Simulation summary

CuO6PtSr3 (#15), substitutional indium impurity at the platinum site, on 1 of 4 sublattice sites by DFT-PBEsol (remark: not the ground state) → total spin magnetic moment of the cell 3 μB, largest on-site spin moment 0.459 μB
Hf2S5Se3Sn2 (#6), neutral selenium vacancy defect (site 3 of 3), 24-atom host supercell by optB86b-vdW (remark: doubtful: the moment doesn't fit the electron count, so bands are partly filled on this k-mesh) → total spin magnetic moment of the cell 1.339 μB, largest on-site spin moment 0.207 μB
high-pressure O3U, substitutional niobium impurity at the uranium site, on 1 of 8 sublattice sites by DFT (r2SCAN) → total spin magnetic moment of the cell 1 μB, largest on-site spin moment 0.759 μB
hexagonal perovskite BaNiO3, substitutional molybdenum impurity at the nickel site, dopant: Mo, 25% by DFT-PBEsol → total spin magnetic moment of the cell 2 μB, largest on-site spin moment 1.354 μB